At the PET-MAD-S 1.6 (machine-learned potential) level, orthorhombic CsPH2 [Imm2, orthorhombic] shows a lowest Γ-point phonon frequency excluding acoustic modes (imaginary reported as negative) of 89.19 cm⁻¹.
At the DFT-r2SCAN level, AlP [P42/mnm] shows a formation energy from the elements of -0.68 eV per atom. When AlP (F-43m) is measured, the formation enthalpy is -39.8 kcal/mol (298 K).
At the DFT-HSE06 level, tetragonal AlGa2P2Sb [I-4m2, tetragonal] (under 3 GPa) shows a calculated bandgap energy of 1.37 eV.
At the DFT-HSE06 level, tetragonal intermetallic TiNbMoZn [P4mm, tetragonal] (-2% uniaxial strain parallel to [001]) shows a lowest Γ-point phonon frequency excluding acoustic modes (imaginary reported as negative) of 142.0 cm⁻¹.
According to SG4, monoclinic intermetallic V2Pd [C2/m, monoclinic] has a mean density of states in a window of roughly ±0.4 eV centred on E_F of 1.034 states/eV per atom.
At the r2SCAN+D3(BJ)-ATM level, Sr2TiSnO6 [C2/m] shows a calculated direct band gap of 3.615 eV.
According to rVV10, TlCdFI2 [P21/m] has a bulk modulus of 17 GPa.
At the DFT-r2SCAN level, KSr4 [R-3m] shows a mass per unit volume of 2.192 g/cm3, a mean nearest-neighbour (NN) spacing of 4.169 Å, a lattice parameter along the a axis of 6.941 Å, a unit-cell parameter c of 21.22 Å and a ⟨d_NN⟩ (K site, 8-fold coordination) of 4.224 Å.
According to PET-MAD-S 1.6+D3(BJ) (machine-learned potential), CsRb2YI6 [R3] has a C44 of 3.60 GPa, a Poisson's ratio ν_H in the Hill approximation of 0.386, a longitudinal wave velocity of the polycrystalline aggregate of 1.917 km/s, an aggregate shear-wave velocity V_S of 0.827 km/s and a θ_D from elastic constants of 74.64 K.
According to MACE-MPA-0 (machine-learned potential), cubic intermetallic ZrRhCo4 [F-43m, cubic] has a V/N of 13.1 A^3/atom.
According to DFT-HSE06, monoclinic tin manganese telluride (Sn2MnTe4) [C2/m, monoclinic] (remark: doubtful: it relaxed to a cell whose proportions differ from the given one's by over 8%) has a V/N of 30.9 A^3/atom.
At the PET-OMat-S (machine-learned potential) level, tetragonal intermetallic Y3FeZn2 [P4/mmm, tetragonal] shows a lowest Γ-point phonon frequency excluding acoustic modes (imaginary reported as negative) of 51.76 cm⁻¹.
At the PBEsol+DMFT level, rhombohedral NbBSe [R-3m, rhombohedral] shows a largest long-lived d-shell local moment in the paramagnetic state of 0.044 Bohr magnetons, a max. d-shell μ_inst of 1.681 Bohr magnetons and a quasiparticle mass enhancement of 1.055.
According to DFT-HSE06, Cd3Zn2Se4Te [Imm2] has a formation energy from the elements of -0.75 eV per atom.
According to DFT-r2SCAN, C15 Co2Nb (under biaxial strain of +3% in the (001) plane, other dimensions fixed) has a mean nearest-neighbour (NN) spacing of 2.524 Å, a distance from niobium to the closest atom in its first coordination shell of 2.782 Å and a longest Nb bond length in the first coordination shell of 2.948 Å.
At the DFT-r2SCAN level, MgHgSiGeAs4 [I-4] shows an effective mass of electrons of 0.06 m_0.